DFT results

Crystal	Symmetry	Functional	Bulk modulus B$_{0}$ [GPa]
Co4 Cu2 Ir1 Ni1	P2/m, No. 10	PET-OMat-S (machine-learned potential)	188